Computed values

Calculations on α-V₄As₃ with r2SCAN yield a computed Eg of 0.00 eV.
With HSE06, we obtain for BaInAsO (space group Pmc2₁) a computed Eg of 1.08 eV.
With HSE06, we obtain for LuAuSi (space group P-6m2) a computed Eg of 0.00 eV.
Calculations on Tl2Ti(IO3)6 (space group R-3) with HSE06 yield a computed Eg of 3.74 eV.
Calculations on CsTlInCl₃ (space group C2/m) with r²SCAN+rVV10 yield a computed Eg of 1.76 eV.
With HSE06, we obtain for La₂Pr₂O₄Se₃ (space group Amm2) (remark: 4f levels left out) a computed Eg of 2.23 eV.
Calculations on Ba2RhO5 (space group Pnma) with HSE06 yield a computed Eg of 1.61 eV.
With HSE06, we obtain for Au3Bi (space group R-3m) a computed Eg of 0.00 eV.
Calculations on C13H12N2O4 (space group P21) with HSE06 yield a computed Eg of 3.84 eV.
With HSE06, we obtain for aluminium orthophosphate (space group P2₁) a computed Eg of 7.44 eV. In experiments on AlPO4 (phase not stated), the optical gap is 8.1 eV.
With HSE06, we obtain for Li₄CuOsO₆ (space group C2) a computed Eg of 1.28 eV.
With HSE06, we obtain for MnAuPaO₆ (space group P4₂nm) a computed Eg of 1.13 eV.